{"compound": "tetragonal Ba2InPO6", "space_group": "P4/mmm", "system": "on the lattice of Ba2InVO6", "method": "PBE", "remark": "doubtful: the gap is so narrow that the bands may be crossed or inverted", "calculated band gap [eV]": 0.10}
{"compound": "cubic HgSe", "space_group": "F-43m", "system": "on the lattice of HgS", "method": "Stillinger-Weber (force field)", "bulk modulus [GPa]": 72, "lab value": "unstrained HgSe (F-43m): bulk modulus 53.8 GPa"}
{"compound": "rhombohedral GaAl3O6", "space_group": "R-3", "system": "R-3 order with 50% unlike pairs", "method": "PBE+D3(BJ)", "remark": "doubtful: it includes the strain energy of another functional's geometry", "formation energy [eV/atom]": -2.74}
{"compound": "orthorhombic W5Mo", "space_group": "Cmmm", "method": "PW91", "density of states within about 0.2 eV of the Fermi level [states/eV per atom]": 0.518}
{"compound": "CrFeCo2N4", "space_group": "Cm", "system": "-0.5% biaxial strain in the (001) plane", "method": "PBEsol", "volume [Å³/atom]": 9.3}
{"compound": "orthorhombic Pb2SbVO6", "space_group": "Amm2", "method": "r2SCAN", "formation energy [eV/atom]": -1.72}
{"compound": "rhombohedral HfZrCN", "space_group": "R3m", "system": "+1.5% biaxial strain in the (0001) plane", "method": "SevenNet-l3i5 (machine-learned potential)", "volume [Å³/atom]": 12.7}
{"compound": "tetragonal RuCoAl2", "space_group": "P4/mmm", "system": "at 6 GPa", "method": "PET-OMat-S (machine-learned potential)", "volume [Å³/atom]": 12.3}